Simulation summary

Crystal  Symmetry  System  Functional  Result
InFe2Re  Fm-3m, No. 225  -  PBEsol  ρ_calc 12.78 g cm⁻³; average nearest-neighbor distance 2.592 Å; lattice constant a 5.987 Å; average nearest-neighbor distance at the 8-coordinate Re site 2.592 Å
K2RbFrOI2  I4mm, No. 107  -  PBEsol  formation enthalpy -1.42 eV/atom
Fr2Au6SeS3  Cm  -  PBEsol  ρ_calc 8.422 g cm⁻³; average nearest-neighbor distance 2.553 Å; lattice constant a 15.15 Å; length of lattice vector b 6.186 Å; cell parameter along the c axis 10.71 Å; β (conventional cell) 134.9 degrees
BiLa2O2  I4/mmm, No. 139  -  HSE12s  theoretical VBM–CBM gap 0.00 eV
Zn2CdMg2O5  I-4m2, No. 119  -  PBEsol  conduction-band effective mass 0.21 m_0
GaAuZr  P6_3/mmc, No. 194  -  r²SCAN  ρ_calc 10.90 g cm⁻³; average nearest-neighbor distance 2.723 Å; lattice constant a 4.457 Å; cell parameter along the c axis 6.336 Å; shortest interatomic distance involving Au 2.573 Å
L12 Ir3Nb  -  [110] axis strained by +3%, remaining dimensions unchanged  HSE06  theoretical VBM–CBM gap 0.00 eV
GaIn4As3Sb2  R3m, No. 160  (11-20) in-plane biaxial strain of +1.5%, no out-of-plane cell relaxation  r²SCAN  average nearest-neighbor distance 2.680 Å; shortest In–X distance (X in the first shell) 2.661 Å; maximum first-shell bond length around indium 2.867 Å
PbSnGa2Sr3  Imm2, No. 44  -  r²SCAN  V/N 31.4 Å3/atom
InScYb2O  P4/mmm, No. 123  -  r²SCAN+rVV10  V/N 19.9 Å3/atom
PdMoV  P4/nmm, No. 129  -  HSE06  V/N 14.4 Å3/atom
Zn4BeS3Se2  R3m, No. 160  -  PBEsol+D3(BJ)  V/N 18.9 Å3/atom